{"compound": "SnCu8Si", "space_group": "P4/m", "method": "MACE-MPA-0 (machine-learned potential)", "mean atomic volume [Å3/atom]": 12.9}
{"compound": "Ba3SSe2", "space_group": "Immm", "method": "PBEsol+D3", "mean atomic volume [Å3/atom]": 33.5}